With r2SCAN+rVV10, we obtain for an F atom (bonded to Si, and to Hf of the surface) of intact adsorbed SiF4 on surface-fluorinated (-111)-oriented monoclinic HfO<sub>2</sub> (fluorine areal density 18.3 nm⁻²) (coverage 0.76 per nm²) (remark: the surface is metastable, as it has a lower form) a fluorine–silicon bond length of 1.59 Å, a r(F_ads–Hf_surf) of 2.64 Å and a Δz above the uppermost heavy atom of the adsorbate-free surface of 0.4 Å.
With r2SCAN+rVV10, we obtain for an F atom (in a molecule with no bond to the surface; bonded to Si; accepting an H bond from O) of intact adsorbed SiMe3F on amorphous SiO<sub>2</sub> with a surface OH density of 4.1 nm⁻² (coverage 0.69 per nm²) (remark: one small patch, and a learned potential made the glass; the surface is metastable, as it has a lower form) a fluorine–silicon bond length of 1.65 Å, a length of the hydrogen bond accepted from oxygen, measured between H and the acceptor of 1.92 Å and a Δz above the uppermost heavy atom of the adsorbate-free surface of -0.6 Å.